DFT results

Mg6SiSnGe [Imm2] by GGA-PBEsol → mean nearest-neighbour (NN) distance of tin for a coordination number of 8 2.871 angstrom
palladium tin lead germanide (Pd₈Sn₃PbGe₄) [No. 8] by DFT-LDA → mean nearest-neighbour (NN) distance of tin for a coordination number of 8 2.822 angstrom, mean nearest-neighbour (NN) distance of lead for a coordination number of 8 2.876 angstrom